First-principles data

crystal	space group	experiment	theory	result
monoclinic CdOH	C2/m	-	r2SCAN+rVV10 shifted to the HSE06 gap	n(589 nm) at 15° from the a axis 2.41; refractive index along the b axis at 589 nm 2.42; refractive index (589 nm, 11° from c) 2.57
tetragonal SrAg$_{2}$Se$_{2}$	I4/mmm	-	r2SCAN shifted to the HSE06 gap	index of refraction at 589 nm for light polarized perpendicular to the c-axis 2.91; real part of the refractive index for E ∥ c at 589 nm 3.85
tetragonal Nd$_{2}$ThPN$_{5}$	I4/mcm	-	r2SCAN shifted to the HSE06 gap	index of refraction at 589 nm for light polarized perpendicular to the c-axis 2.86; real part of the refractive index for E ∥ c at 589 nm 2.88
triclinic BaAg$_{2}$Te$_{2}$Se$_{6}$	P$\bar{1}$	-	r2SCAN+rVV10 shifted to the HSE06 gap	refractive index for 589 nm light polarised at an angle of 16° to the b-axis 4.57; refractive index nearly perpendicular to (100) at a wavelength of 589 nm 4.79; refractive index (589 nm, 41° from c) 5.10
rutile titania	P4$_{2}$/mnm	refractive index 2.6 (rutile, at 532 nm, in the basal plane, 298 K, bulk), refractive index 2.7 (rutile, at 1000 nm, along c)	r2SCAN shifted to the HSE06 gap	index of refraction at 589 nm for light polarized perpendicular to the c-axis 2.50; real part of the refractive index for E ∥ c at 589 nm 2.70
perovskite thulium orthochromite	-	-	r2SCAN+U shifted to the HSE06 gap	real part of the refractive index for E ∥ a at 589 nm 2.15; refractive index along the b axis at 589 nm 2.10; real part of the refractive index for E ∥ c at 589 nm 2.13
AmIBr	Pnma	-	r2SCAN+rVV10 shifted to the HSE06 gap	real part of the refractive index for E ∥ a at 589 nm 2.44; refractive index along the b axis at 589 nm 2.48; real part of the refractive index for E ∥ c at 589 nm 2.43
triclinic ZnIn$_{2}$Se$_{2}$S$_{2}$	P1	-	r2SCAN+rVV10 shifted to the HSE06 gap	refractive index (589 nm, 58° from c) 2.67; n(589 nm) at 6° from the a axis 2.71; refractive index for 589 nm light polarised at an angle of 31° to the b-axis 2.77
tetragonal BaCuAs	I4$_{1}$md	-	r2SCAN+rVV10 shifted to the HSE06 gap	index of refraction at 589 nm for light polarized perpendicular to the c-axis 4.07; real part of the refractive index for E ∥ c at 589 nm 4.60
triclinic Mn$_{2}$NbV$_{3}$(PO$_{4}$)$_{6}$	P1	-	r2SCAN+U shifted to the HSE06 gap	refractive index (589 nm, 42° from c) 1.80; refractive index (589 nm, 49° from c) 1.82; refractive index for 589 nm light polarised at an angle of 32° to the b-axis 1.90
rhombohedral Sr$_{2}$CuO$_{2}$F	R$\bar{3}$m	-	r2SCAN shifted to the HSE06 gap	index of refraction at 589 nm for light polarized perpendicular to the c-axis 1.85; real part of the refractive index for E ∥ c at 589 nm 1.76
triclinic Tl(BF$_{4}$)F	P$\bar{1}$	-	r2SCAN shifted to the HSE06 gap	refractive index for 589 nm light polarised at an angle of 30° to the b-axis 1.49; n(589 nm) at 4° from the a axis 1.52; refractive index (589 nm, 59° from c) 1.61